Calculated properties

At the rev-vdW-DF2 level, Mo(CH₂CHCH₂)(CH₂CHCH)_ads on molybdenum (110) (remark: some starts fell apart, so it may be short-lived) shows an adsorbate net charge from Bader charge analysis of -1.59 e, an adsorption-induced work function shift Δφ for a surface area of 1.12 nm² per adsorbate of -0.86 eV and a highest harmonic wavenumber of the adsorbate of 3055 cm⁻¹.
According to rev-vdW-DF2, Ru(CO)₃_ads on ruthenium (10-15) has an adsorbate net charge from Bader charge analysis of -0.73 e, an adsorption-induced work function shift Δφ for a surface area of 1.35 nm² per adsorbate of 0.47 eV and a highest harmonic wavenumber of the adsorbate of 1968 cm⁻¹.
At the rev-vdW-DF2 level, CH₃C(O)₂CHC(CH₃)O_ads on rhodium (211) shows an adsorbate net charge from Bader charge analysis of -1.24 e, an adsorption-induced work function shift Δφ for a surface area of 1.07 nm² per adsorbate of -0.59 eV and a highest harmonic wavenumber of the adsorbate of 3043 cm⁻¹.
At the r2SCAN+rVV10 level, MeOH adsorbed on TiN(111), with a full layer of O in the places of the next N (non-dissociative adsorption, θ = 1.08 nm⁻²) (remark: an idealized termination) shows a Q_Bader(adsorbate), net of 0.10 e and an adsorption-induced work function change of -1.28 eV.
At the r2SCAN+rVV10 level, AlEt3 adsorbed on amorphous SiO2 with 4.1 Si-CH3 per nm² (non-dissociative adsorption, θ = 0.69 nm⁻²) (remark: one small patch, and a learned potential made the glass; at best metastable, as a reacted form is lower in r2SCAN+rVV10) shows a Q_Bader(adsorbate), net of 0.02 e and an adsorbate-induced shift of the vacuum level of 0.61 eV.
According to r2SCAN+rVV10, AlMe2Cl adsorbed on Si(111), with one CH3 on each top Si atom (non-dissociative adsorption, θ = 0.87 nm⁻²) has a Q_Bader(adsorbate), net of -0.01 e and an adsorbate-induced shift of the vacuum level of 0.35 eV.
According to r2SCAN+rVV10, ZnEt2 adsorbed on hydroxylated monoclinic HfO2(001), with 7.6 bridging OH per nm² (coverage 0.95 per nm², intact) has a Q_Bader(adsorbate), net of -0.02 e and an adsorbate-induced shift of the vacuum level of 0.14 eV.
At the rev-vdW-DF2 level, O adatom on the Ir(111) surface with an initial CH areal density of 3.9 nm⁻² (A = 1.03 nm²) shows an adsorbate net charge from Bader charge analysis of -0.76 e, a work function change upon adsorption, ΔΦ of 0.08 eV and a highest harmonic wavenumber of the adsorbate of 500 cm⁻¹.
According to r2SCAN+rVV10, SiF₂ adsorbed on a bare NiSi(010) slab, Pnma convention with the shortest lattice constant along b (non-dissociative adsorption, θ = 0.89 nm⁻²) (remark: the thin slab distorts; the surface is metastable, as it has a lower form; at best metastable, as a reacted form is lower in r2SCAN+rVV10) has a Q_Bader(adsorbate), net of -0.12 e and an adsorption-induced work function change of 0.36 eV.
At the r2SCAN+rVV10 level, atomic F adsorbed on hydroxylated α-Al2O3(1-102), with 4.1 terminal OH and 4.1 bridging OH per nm² (θ = 0.82 nm⁻²) (remark: a bond of the surface opens) shows a Q_Bader(adsorbate), net of -0.89 e, an adsorbate-induced shift of the vacuum level of 0.41 eV and an absolute Hirshfeld spin moment of the adsorbate of 0.00 Bohr magnetons.
According to rev-vdW-DF2, SiH2OC(CH3)(CHC(CH3)(O)) adsorbed on Cu(111) has an adsorbate net charge from Bader charge analysis of -0.18 e, an adsorption-induced work function shift Δφ for a surface area of 0.9 nm² per adsorbate of -0.89 eV and a highest harmonic wavenumber of the adsorbate of 3074 cm⁻¹.
According to r2SCAN+rVV10, B₂H₆ on the bare NiAl(110) surface (non-dissociative adsorption, θ = 1.08 nm⁻²) (remark: partly dissociated, with a bond stretched by over 18%; at best metastable, as a reacted form is lower in r2SCAN+rVV10) has a Q_Bader(adsorbate), net of -0.29 e and an adsorption-induced work function change of -0.16 eV.